DFT results

r²SCAN gives V_O near the HfO2/Si(001) interface (1.0 Å into the amorphous HfO2 from interface 2, the lower (001) face of Si against HfO2, at a site bonded to 1 Hf + 1 Si) (remark: one site in one model; shallow levels aren't counted) a charge state of lowest formation energy over the whole Si band gap of 0.00 e.